Calculated properties

r2SCAN+rVV10 predicts that a fcc Pt(110)/tetragonal ZnCN2(110) stack (remark: this method failed a lab check: work of separation) has a work of separation (WoS) of 1.18 J/m2.
r2SCAN+rVV10 predicts that a hexagonal WC(11-20)/aragonite-type NdBO3(100) stack (remark: this method failed a lab check: work of separation) has a work of separation (WoS) of 1.76 J/m2.
r2SCAN+rVV10 predicts that Pm-3m MgAg(111) on P63/mmc Tm(0001) has a work of separation (WoS) of 2.46 J/m2, a shortest nearest-neighbour distance across the interface of 2.69 Å and an interfacial contact potential of 0.50 eV.
r2SCAN+rVV10 gives a tetragonal Ta2Se(001)/cubic SrS(100) stack (remark: this method failed a lab check: work of separation) a work of separation (WoS) of 0.39 J/m2.
r2SCAN+rVV10 predicts that P4/mmm PdHg(111) on F-43m ErNiSb(110) (remark: this method failed a lab check: work of separation) has a work of separation (WoS) of 2.27 J/m2.
r2SCAN+rVV10 gives P-3m1 Ta2C(10-10) on Pmc21 ScAlN2(100) [wurtzite (11-20)] (remark: this method failed a lab check: work of separation) a work of separation (WoS) of 2.97 J/m2.
r2SCAN+rVV10 gives the Y(0001)/Pd2Si(11−21) interface (remark: this method failed its lab check) an interfacial cleavage energy of 3.28 J/m2, an adhesion energy Wad (capped at twice the metal's surface energy) of 2.42 J/m2 and a contact angle θ of 0 degrees.
r2SCAN+rVV10 predicts that a monoclinic Ca3V2O8(100)/orthorhombic Gd3GaO6(110) stack has a work of separation (WoS) of 1.89 J/m2, a shortest nearest-neighbour distance across the interface of 2.29 Å and an interface dipole of 1.19 eV.